First-principles data

CCSD(T)//ωB97X-D3(BJ) run on the gas-phase dissociative ionization e⁻ + [LiF]2 → LiF⁺ + LiF + 2 e⁻ (remark: not checked against measurements) finished: thermochemical threshold energy at 0 K = 13.61 eV
B2GP-PLYP-D3(BJ)//ωB97X-D3(BJ) run on gas-phase DEA pathway from XeF2 to F plus a XeF⁻ ion consisting of weakly bound subunits (remark: not checked against measurements) finished: thermochemical threshold energy at 0 K = -1.15 eV
B2GP-PLYP-D3(BJ)//ωB97X-D3(BJ) run on gas-phase dissociative ionization e⁻ + tBuNHNH2 → CH3C(CH2)(CH3)NHNH2 + H⁺ + 2 e⁻, parent molecule: tert-butylhydrazine (remark: this method's mean absolute error is over its lab check's limit) finished: thermochemical threshold energy at 0 K = 17.80 eV
r2SCAN-D4//ωB97X-D3(BJ) run on gas-phase dissociative ionization e⁻ + HfPh(OMe)3 → Hf(OMe)3⁺ + Ph + 2 e⁻ (remark: not checked against measurements) finished: thermochemical threshold energy at 0 K = 9.56 eV
PBE0-D3(BJ)//ωB97X-D3(BJ) run on dissociative attachment process e + WH2Cl2 → H + WHCl2⁻ in the gas phase (remark: not checked against measurements) finished: thermochemical threshold energy at 0 K = 1.04 eV
CCSD(T)//ωB97X-D3(BJ) run on gas-phase dissociative electron attachment e⁻ + ZrCpH → ZrH⁻ + Cp (remark: not checked against measurements) finished: thermochemical threshold energy at 0 K = 4.01 eV
r2SCAN-D4//ωB97X-D3(BJ) run on formation of the NH3⁺/SiF4⁻ ion pair in electron collisions with free SiF4(NH3) molecules (remark: not checked against measurements) finished: thermochemical threshold energy at 0 K = 10.50 eV
ωB97M-V//ωB97X-D3(BJ) run on gas-phase DI process e⁻ + YCl3(PH3) → 2e⁻ + YCl3⁺ + PH3 (remark: not checked against measurements) finished: thermochemical threshold energy at 0 K = 11.41 eV
PBE0-D3(BJ)//ωB97X-D3(BJ) run on dissociative attachment (e + VH → V + H⁻, gas phase) (remark: not checked against measurements; a ground state's spin is unsure) finished: thermochemical threshold energy at 0 K = 2.25 eV
PBE0-D3(BJ)//ωB97X-D3(BJ) run on gas-phase electron-impact dissociative ionization e + ZnHBr → ZnH⁺ + Br + 2e (remark: not checked against measurements) finished: thermochemical threshold energy at 0 K = 11.95 eV
B2GP-PLYP-D3(BJ)//ωB97X-D3(BJ) run on gas-phase DI process e⁻ + Ni(CO)2(N2) → 2e⁻ + Ni(CO)(N2)⁺ + CO (remark: not checked against measurements; the double hybrid and the other functionals disagree) finished: thermochemical threshold energy at 0 K = 10.44 eV
B2GP-PLYP-D3(BJ)//ωB97X-D3(BJ) run on gas-phase electron-impact dissociative ionization e + TiCl2Br → TiClBr⁺ + Cl + 2e (remark: not checked against measurements) finished: thermochemical threshold energy at 0 K = 12.49 eV